* Na2LiCoH6 (Fm-3m): PBEsol E$_{f}$ -0.3 eV atom⁻¹
* TaNbV2O6 (R3), no spin: r2SCAN density of states within about 0.2 eV of the Fermi energy 0.892 states/eV per atom, energy difference E − E$_{FM}$ (reference initialized as FM) 874.5 meV per V atom
* Sc$_{5}$Co$_{4}$Pd (#123): LDA density of states within about 0.2 eV of the Fermi energy 0.549 states/eV per atom
* NbPt$_{2}$Se$_{5}$Te (#156): r2SCAN-L (remark: doubtful: it includes the strain energy of another functional's geometry) E$_{f}$ -0.5 eV atom⁻¹
* Cd$_{2}$ZnS$_{2}$Se (#156): PBEsol mean atomic volume 24 Å^3/atom
* Cu$_{2}$ZnSnO$_{4}$ (#1): rMS-RPBEl (remark: doubtful: it includes the strain energy of another functional's geometry) E − E(C2/m ordering) 18.98 meV per atom
* RbLiCdSe$_{2}$ (#119): r2SCAN Θ$_{D}$ (elastic) 190.5 K
* ordered SnS$_{0.5}$Se$_{1.5}$ (#31): r2SCAN+rVV10 mean atomic volume 26 Å^3/atom
* MgCoFe2B (P4/mmm): PET-OMat-S (machine-learned potential) minimum optical phonon frequency ω$_{min}$ at the Γ point (imaginary modes negative) 64.56 cm-1
* AgC$_{4}$N$_{3}$ (#46): LDA (remark: doubtful: it includes the strain energy of another functional's geometry) E$_{f}$ 0.5 eV atom⁻¹
* MoFeIr$_{2}$ (#47): r2SCAN (remark: not the ground state) D$_{calc}$ 15.84 g/cm3, average nearest-neighbor distance 2.677 angstrom, a-axis length 2.745 angstrom, b-axis length 3.751 angstrom, unit-cell edge length c 5.459 angstrom, mean distance d$_{avg}$ of the 12 nearest atoms from the Mo site 2.721 angstrom
* ordered Mg$_{0.375}$Zn$_{0.625}$S (#160): MACE-MPA-0 (machine-learned potential) E$_{f}$ -1.0 eV atom⁻¹
* Mg$_{2}$Pb$_{5}$S$_{5}$Se$_{2}$ (#8): PBEsol photon energy at which the absorption coefficient reaches 10 μm⁻¹ 1.932 eV, optical reflectivity at a wavelength of 589 nm 45.45 %, real refractive index (589 nm) 4.993, k at 589 nm 0.836, real refractive index (193 nm) 1.377, k at 193 nm 1.644
* C4H6N2O4 (P-1), at 1 GPa: LDA calculated direct band gap 2.995 eV
* VCrFe4Pt18 (I4/mmm), -1.6% biaxial strain in the (001) plane: PBEsol (remark: not the ground state) a-axis length 5.373 angstrom, unit-cell edge length c 23.59 angstrom, D$_{calc}$ 18.72 g/cm3, average nearest-neighbor distance 2.685 angstrom, shortest Pt–neighbor distance in the first coordination shell 2.682 angstrom, maximum first-shell bond length around platinum 2.755 angstrom
* HfTa3V4 (Cmmm): r2SCAN D$_{calc}$ 11.83 g/cm3, average nearest-neighbor distance 2.713 angstrom, a-axis length 6.366 angstrom, b-axis length 12.76 angstrom, unit-cell edge length c 3.197 angstrom, mean distance d$_{avg}$ of the 14 nearest atoms from the V site 2.947 angstrom